Computed values

Calculations on the O interstitial neighboring a Si-on-C antisite in 4H-silicon carbide (space group P63mc, #186) (4H phase, q = +2, C lattice site with 4 C–Si distances of 1.88–1.90 Å) with r2SCAN (remark: such values missed their lab check; the frozen core may make Si's shifts 10 to 20% too large) yield an initial-state Si 2p core-level binding energy shift relative to the pristine crystal for an atom 0.9 Å from the defect center of 0.86 eV, an initial-state Si 2p core-level binding energy shift relative to the pristine crystal for an atom 1.9 Å from the defect center of 1.80 eV, a Si 2p binding energy shift from the defect-free crystal in the initial-state approximation, for one atom 2.4 Å from the defect centre (lower value of 2 site types at this distance) of 0.39 eV, a Si 2p BE shift vs. defect-free bulk in the initial-state approximation (single atom 2.4 Å from the defect centre, higher-valued of 2 environments at this distance) of 1.45 eV, an initial-state Si 2p core-level binding energy shift relative to the pristine crystal for an atom 2.5 Å from the defect center of 0.25 eV and a Si 2p binding energy shift from the defect-free crystal in the initial-state approximation, for one atom 3.3 Å from the defect centre (lower value of 2 site types at this distance) of 0.92 eV.

Calculations on a substitutional Ag atom in silicon (most stable geometry for each charge state) with HSE06 yield a formation enthalpy change ΔHf of the defect (q = -2, EF = E_VBM) at +1.5% hydrostatic volumetric strain of -42 meV.

Calculations on the reaction [C2H6N]* + MoCl5 → Cl* + [C2H6N]MoCl4 at a full inhibitor layer of (dimethylamino)trimethylsilane (bound by SiMe3(NMe2) → SiC3H9* + C2H6N*; 0.7 per nm²) on amorphous SiO2 after drying, with exposed, strained Si and a free OH coverage of 1.4 per nm² (1.45 nm² surface unit cell, gas-phase pressure of 10 Pa) with transition-state theory on HSE06-D3(BJ)//r2SCAN+rVV10 (remark: not checked against measurements; one patch of a glass that a learned potential made; the slab has a lower form; with estimated vibrations) yield an Arrhenius activation energy of the reaction from the adsorbed state at 400 °C of 1.58 eV, a lg(k/s⁻¹) for the reaction starting from the adsorbed state, 400 °C of -0.2, a log10(k_−1/s⁻¹) for the reverse step at 400 °C of 0.9 and a log10 of the reaction probability at 400 °C of -10.4.

Calculations on an Er atom occupying a Zn lattice site in indium gallium zinc oxide (space group R3m, #160) (orientationally averaged, ordered configuration, 1×10²⁰ cm⁻³ defects in the +1 charge state, without scattering by free carriers) with HSE06 (partly with r2SCAN force constants) + T-matrix and Boltzmann transport (remark: the same calculation in r2SCAN missed its lab check on dopants that give free carriers; the real, disordered material conducts heat much less well) yield a lattice thermal conductivity κL at 300 K in the mass-only approximation for defect scattering of 20.3 W/mK.

With HSE06, we obtain for N on Al's site in wurtzite AlN (space group P63mc) (charge -1, spin 1/2, about Cs symmetry, nucleus: Al with 4 N at 1.89 to 1.90 Å, 5.89 Å from the atom with the most spin, mean of 2 alike) (remark: the isotropic part lacks core polarization) an isotropic hyperfine parameter a for ²⁷Al of 2.46 MHz and a ²⁷Al anisotropic hyperfine constant b (A∥ = a + 2b) of 0.23 MHz.

With rev-vdW-DF2//r2SCAN+rVV10, we obtain for the reaction O-Hf(NEt2)3* + H2O → O-Hf(NEt2)2(OH)* + HNEt2 (co-reactant's ligand exchange; following O-H* + Hf(NEt2)4 → O-Hf(NEt2)3* + HNEt2; the grafted Hf is bonded to two O of the surface) on hydroxylated monoclinic HfO2(-111), with 2.3 terminal OH and 2.3 bridging OH per nm² (1.31 nm² cell) (remark: r2SCAN+rVV10 missed its lab check on barriers; a higher saddle may lie on the way; the barrier may be largely the molecule's release from another site) an activation barrier relative to the adsorbed state of 1.60 eV, an energy of the transition state above the separated reactants of 0.46 eV and a reverse activation energy from the adsorbed products of 0.85 eV.

Calculations on Si-doped polar orthorhombic HfO2 (Pca2₁) with Si on 6.25% of cation sites ((001) layer strained biaxially by -2%, random alloy modelled by a single Hf30Si2O64 SQS, no domain walls, long axis as 1 and polarization direction as 3, fluorite taken as the nonpolar reference) with r2SCAN (remark: not checked against measurements) yield a stiffness tensor element c11 of 386 GPa, a stiffness tensor element c22 of 385 GPa, a stiffness tensor element c33 of 412 GPa, a stiffness tensor element c23 of 145 GPa, a stiffness tensor element c13 of 113 GPa and a stiffness tensor element c12 of 162 GPa.

With CCSD(T)//PBE0-D3(BJ), we obtain for the gas-phase reaction ScCp3 + H2O → ScCp2(OH) + CpH (remark: not checked against measurements) a 298 K reaction enthalpy of -34.2 kJ/mol.

With RPBE//rev-vdW-DF2, we obtain for splitting of chemisorbed CH2N into adsorbed HCN and a hydrogen adatom on Si-terminated WSi2(112) with the tetragonal structure (remark: the barrier may be too low, as DFT didn't follow the whole path) a forward activation barrier from the adsorbed reactant of 1.45 eV.

Calculations on RuO4 adsorbed on a full inhibitor layer of CF3COOH (bound by CF3COOH → C2O2F3* + ½ H2; 6.3 per nm²), less one molecule per cell, on Ru(0001) (clean surface) (1.57 nm² surface unit cell, gas-phase pressure of 10 Pa) with transition-state theory on rev-vdW-DF2//r2SCAN+rVV10 (remark: not checked against measurements; it binds more strongly between the inhibitors; with estimated vibrations) yield a log₁₀ of the equilibrium fractional surface coverage of the undissociated molecule at 250 °C, reactions excluded of -10.5.

With rev-vdW-DF2//r2SCAN+rVV10, we obtain for the reaction [C2H2N3]* + Mo(CO)6 → [C2H2N3]Mo(CO)5* + CO at a full inhibitor layer of 1,2,4-triazole (bound by triazole + OH* → C2H2N3* + H2O; 2.7 per nm²), less one molecule per cell, on amorphous Al2O3 with 7.2 OH per nm² (1.11 nm² cell) (remark: not checked against measurements; one patch of a glass that a learned potential made; the slab has a lower form) a reaction energy before product desorption, relative to the separated reactants of 0.00 eV.

With PBE0-D3(BJ), we obtain for the gas-phase reaction SiH3(NiPr2) → SiH3(NHiPr) + propene (remark: not checked against measurements) a one-step enthalpy of the transition state relative to the reactants at 298 K of 277.8 kJ/mol and a one-step entropy change on activation at 298 K and 1 bar of -3 J/(mol K).

With r2SCAN, we obtain for the Cl interstitial in tetragonal perovskite barium titanate (remark: the perfect host is probably unstable at 0 K; the guest may have taken a host atom's site) a nearest-neighbour distance dNN of Cl (neighbour: Ti), charge +1 of 2.35 Å and a nearest-neighbour distance dNN of Cl (neighbour: Ti), charge -1 of 2.39 Å.

Calculations on the reaction BHOC(CF3)(CHC(CF3)(O))* → BOC(CF3)(CHC(CF3)(O))* + H* on Ir(111) with RPBE//rev-vdW-DF2 (remark: the barrier may be too low, as DFT didn't follow the whole path) yield a forward activation barrier from the adsorbed reactant of 0.37 eV.

With optB88-vdW//rev-vdW-DF2, we obtain for surface-bound CH3 on (210)-oriented HfSi (silicon termination, axial lengths b < c < a) (remark: the same calculation in rev-vdW-DF2 missed its lab check) a surface binding energy of the adsorbate, Eb (negative if bound) of -1.88 eV and a ΔE_form (ref. CH4(g) and H2(g)) of 0.53 eV.

With rev-vdW-DF2, we obtain for OH on (CH3)3CN/Mo(110) at a precoverage of 1.7 (CH3)3CN/nm² (A = 1.75 nm²) (remark: this method missed its lab check on clean surfaces) a ΔE_form (ref. H2O(g) and H2(g)) of -1.40 eV.

With r2SCAN+rVV10, we obtain for α-PbO2-type TiO2 with 2 Al substituted for Ti and 1 O vacancy per 16 formula units (minimum-energy configuration among those examined, at zero applied stress) (remark: this method missed its lab check; these methods wrongly put other TiO2 phases below rutile; the α-PbO2-type cell's phonons weren't tested) a total-energy difference (this phase minus rutile) of 24.6 meV per formula unit.

Calculations on amorphous indium gallium zinc oxide (In:Ga:Zn = 1:3:6 in atomic ratio) with interstitial hydrogen (sample #2, 154 atoms) with r2SCAN + transition-state theory (remark: a learned potential made the glass; not checked against measurements) yield an isotope ratio of diffusion coefficients DH/DD at T = 100 °C of 1.3, an isotope ratio of diffusion coefficients DH/DD at T = 200 °C of 1.3, an isotope ratio of diffusion coefficients DH/DD at T = 300 °C of 1.3 and an isotope ratio of diffusion coefficients DH/DD at T = 400 °C of 1.3.

With optB88-vdW//rev-vdW-DF2, we obtain for a (103) slab of diplatinum silicide (space group I4/mmm, #139) (outer planes as cut: Si/Pt/Pt/Si at depths of 0.0/0.4/1.3/1.8 Å, axes: 4.0 × 4.0 × 6.0 Å) (remark: not checked against measurements) a γ_surf (at mid-range chemical potentials) of 1.7 J/m².

With harmonic transition-state theory on RPBE//rev-vdW-DF2, we obtain for decomposition of surface-bound CH to atomic C and H on the silicon-terminated (10-12) facet of TaSi2 (remark: the surface itself rearranges) a log₁₀ of the forward rate constant kf (s⁻¹) at 200 °C of -2.2, a log₁₀ of the forward rate constant kf (s⁻¹) at 300 °C of 0.5, a log₁₀ of the forward rate constant kf (s⁻¹) at 400 °C of 2.4 and a log10(k_rev/s⁻¹) at 300 °C, per site at unit coverages of 7.7.

Calculations on the saddle-point configuration for an inward F hop at the Si-terminated CoSi2(111) surface (weakest-bound atom of a 4.0 atoms/nm² F adlayer (2 per supercell), between its preferred adsorption site and its preferred subsurface site in the top 2.58 Å, others still adsorbed) with rev-vdW-DF2 yield a maximum displacement of a substrate atom due to all F atoms in the supercell of 0.47 Å and an energy cost of the host-lattice distortion caused by all F atoms in the cell together of 1.00 eV.

With ωB97X-D3(BJ), we obtain for the oxidative addition (OA) of gaseous NH3 to gaseous Ir(acac)(CO) giving gaseous IrH(acac)(NH2)(CO) (acac: acetylacetonate) (remark: a species has a lower, rearranged form) a Hirshfeld atomic charge q(Ir) in the product of 0.25 e.

With rev-vdW-DF2//PBE0-D3(BJ), we obtain for the gas-phase reaction Rh(EtCp)(cod) → Rh(CH3)(cod) + cyclo[C(CH2)CHCHCHCH] (cod: 1,5-cyclooctadiene) (remark: the same calculation in ωB97M-V missed its lab check on main-group barriers; the saddle lies below the separated products; a bond opens before this saddle, over an unknown barrier) an Eyring activation enthalpy at 298 K (single step) of 249.6 kJ/mol.

With rev-vdW-DF2, we obtain for the reaction C2H2* → 2 CH* on Ru/Si-terminated CsCl-type RuSi(110) a carbon–carbon distance in the transition structure (bond being broken) of 1.99 Å, a magnitude of the imaginary vibrational wavenumber at the saddle point, slab kept rigid of 550 cm⁻¹, a net adsorbate charge at the transition state from Bader analysis of -1.87 e and a ZPE(TS) − ZPE(reactant state) of -0.08 eV.